First-principles data

OFR2 run on AlSCl [P21/m], neutral S-on-Cl antisite, 48-atom cell finished: net spin magnetisation per cell = 1 μ_B, highest spin moment of any atom = 0.541 μ_B
r2SCAN+D3(BJ)-ATM run on ordered Hf₀.₂Zr₀.₈Se₂ [C2/m], neutral Se vacancy defect (site 3 of 5), 30 atoms per supercell (remark: doubtful: the moment doesn't fit the electron count, so bands are partly filled on this k-mesh) finished: net spin magnetisation per cell = 1.028 μ_B, highest spin moment of any atom = 0.280 μ_B
r2SCAN+rVV10 run on stannite SnCdCu₂Se₄, Sn-site Cr, site fraction 1/4 finished: net spin magnetisation per cell = 2 μ_B, highest spin moment of any atom = 2.763 μ_B
r2SCAN meta-GGA run on TiSi₃O₈ [P3], Si-site B (site 2 of 3), site fraction 1/9 finished: net spin magnetisation per cell = 1 μ_B, highest spin moment of any atom = 0.189 μ_B
r2SCAN+D3(BJ)-ATM run on VMgO₃ [Cmcm], O-site Se (2-fold site), site fraction 1/18 finished: net spin magnetisation per cell = 6 μ_B, highest spin moment of any atom = 0.961 μ_B
DFT-LDA run on Cr₆MgP₄ [P6̄m2], neutral Cr-on-P antisite defect (6-fold site), 33 atoms per supercell (remark: doubtful) finished: net spin magnetisation per cell = 1.634 μ_B
r2SCAN+D3(BJ)-ATM run on SO₃ [P2₁/c], S-site Sb, 12.5% Sb doping finished: net spin magnetisation per cell = 1 μ_B, highest spin moment of any atom = 0.805 μ_B
HSEsol run on Nb₂FeS₆, neutral S vacancy defect (site 1 of 3) in a sheet, 27 atoms per supercell finished: net spin magnetisation per cell = 8 μ_B, highest spin moment of any atom = 3.251 μ_B
GGA-PBEsol run on GaInS₃ [P6₁], S-site Cl (site 2 of 3), site fraction 1/18 (remark: doubtful: the moment doesn't fit the electron count, so bands are partly filled on this k-mesh) finished: net spin magnetisation per cell = 0.875 μ_B, highest spin moment of any atom = 0.230 μ_B
r2SCAN meta-GGA run on GaAlBN3 [Cc], neutral B vacancy, 36-atom cell (remark: doubtful: the cell, or its vacuum, may be too small for this result) finished: net spin magnetisation per cell = 1 μ_B, highest spin moment of any atom = 0.389 μ_B
N12 run on PbSrBa₂Se₄ [P2/m], neutral Pb-on-Se antisite defect (next to 3 Ba, 2 Pb and 1 Sr), 32 atoms per supercell finished: net spin magnetisation per cell = 2 μ_B, highest spin moment of any atom = 0.432 μ_B
r2SCAN+D3(BJ) run on W₂ZnLa₂Ba₂O₁₂ [R3̄], neutral La vacancy defect, 38 atoms per supercell finished: net spin magnetisation per cell = 3 μ_B, highest spin moment of any atom = 0.758 μ_B
DFT-LDA run on ordered Hg₀.₂₅Zn₀.₇₅S [Pmn2₁], Zn-site Cu (site 1 of 2), site fraction 1/12 (remark: doubtful: the moment doesn't fit the electron count, so bands are partly filled on this k-mesh) finished: net spin magnetisation per cell = 0.844 μ_B, highest spin moment of any atom = 0.254 μ_B
r2SCAN meta-GGA run on Zn₇HgS₇Te [Pm], Zn-site Ag (site 7 of 7), site fraction 1/14 (remark: doubtful) finished: net spin magnetisation per cell = 0.333 μ_B, highest spin moment of any atom = 0.070 μ_B
GGA-PBEsol run on cubic perovskite TiSrO₃, Sr-site Re, site fraction 1/8 (remark: doubtful: the cell's symmetry or starting geometry may have kept it from a lower structure) finished: net spin magnetisation per cell = 5 μ_B, highest spin moment of any atom = 3.900 μ_B
GGA-PBEsol run on Ba2LaTaO6 [R-3], Sr substituting for Ta, 1 in 4 finished: net spin magnetisation per cell = 3 μ_B, highest spin moment of any atom = 0.353 μ_B
HLE16 run on KH₃Cu₂S₂O₁₀ [C2/m], neutral S self-interstitial, 36 atoms per supercell finished: net spin magnetisation per cell = 3.934 μ_B, highest spin moment of any atom = 0.527 μ_B
r2SCAN meta-GGA run on Na₂SO₃ [P3̄], neutral Na vacancy defect (site 1 of 3), 36 atoms per supercell finished: net spin magnetisation per cell = 1 μ_B, highest spin moment of any atom = 0.034 μ_B
GGA-PBEsol run on ordered Zr₀.₇₅Ti₀.₂₅O₂ [Cmmm], Zr-site Bi (site 1 of 2), site fraction 1/6 (remark: doubtful) finished: net spin magnetisation per cell = 0.500 μ_B, highest spin moment of any atom = 0.074 μ_B
r2SCAN meta-GGA run on pyrochlore Hf₂Gd₂O₇, Hf-site In, site fraction 1/8 finished: net spin magnetisation per cell = 55 μ_B, highest spin moment of any atom = 6.924 μ_B
rVV10 run on Nb₂AlLuO₈ [P1], neutral Nb vacancy defect (5-fold site), 36 atoms per supercell finished: net spin magnetisation per cell = 4.999 μ_B, highest spin moment of any atom = 1.121 μ_B
r2SCAN meta-GGA run on RbCl₂ [I4/mmm], Cl-site S (6-fold site), site fraction 1/20 finished: net spin magnetisation per cell = 1 μ_B, highest spin moment of any atom = 0.468 μ_B
DFT-LDA run on RhScLiSb [F4̄3m], neutral Rh-on-Li antisite defect, 64 atoms per supercell (remark: doubtful: the moment doesn't fit the electron count, so bands are partly filled on this k-mesh) finished: net spin magnetisation per cell = 1.858 μ_B, highest spin moment of any atom = 0.611 μ_B
TASK run on β′-MoO3 [P21/c], Au substituting for Mo (6-fold site), 1 in 8 finished: net spin magnetisation per cell = 1 μ_B, highest spin moment of any atom = 0.817 μ_B